r2SCAN meta-GGA predicts that the (211) surface of ZrZn in Pm-3m has a surface energy of 1.90 J/m2.

r2SCAN meta-GGA gives the (110) surface of NbV2 in Fd-3m a surface energy of 2.74 J/m2.

r2SCAN meta-GGA predicts that the (0001) surface of Re5Os3Pd4 in P3m1 has a surface energy of 1.38 J/m2.

r2SCAN meta-GGA predicts that the NiSc (111) surface in Cmcm, No. 63 (no spin) has a surface energy of 1.46 J/m2.

r2SCAN meta-GGA predicts that the Ni$_2$TiSc (331) surface in Fm-3m, No. 225 (no spin) has a surface energy of 1.62 J/m2.

r2SCAN meta-GGA gives the (112) surface of MgPd2Si2 in I4/mmm a surface energy of 0.99 J/m2.

r2SCAN meta-GGA predicts that the TiSi$_2$O$_6$ (001) surface in C2, No. 5 has a surface energy of 0.58 J/m2.

r2SCAN meta-GGA predicts that the (111) surface of pyrochlore Y2Ti2O7 in Fd-3m (remark: may be polar) has a surface energy of 1.45 J/m2.

r²SCAN+rVV10 predicts that the (311) surface of ScOs2Sb in Fm-3m has a surface energy of 2.56 J/m2.

r2SCAN meta-GGA predicts that the PtZrP (10-13) surface in P6$_3$/mmc, No. 194 has a surface energy of 1.43 J/m2.

r2SCAN meta-GGA gives a (111)-oriented surface of vanadium antimonide (VSb) in Cmcm, No. 63 a surface energy of 0.92 J/m2.

r2SCAN meta-GGA gives the Au$_3$W$_2$Nb$_4$Ta$_6$ (001) surface in Cmmm, No. 65 a surface energy of 2.55 J/m2.

r2SCAN meta-GGA gives the MoTiB$_2$ (001) surface in Amm2, No. 38 a surface energy of 3.46 J/m2.

r2SCAN meta-GGA predicts that the NdLiSeS (10-14) surface in R3m, No. 160 has a surface energy of 0.45 J/m2.

r2SCAN meta-GGA predicts that the (11-20) surface of LaMgIn in P-62m has a surface energy of 0.98 J/m2.

r2SCAN meta-GGA gives the Cd$_3$Y (110) surface in Fm-3m, No. 225 a surface energy of 0.87 J/m2.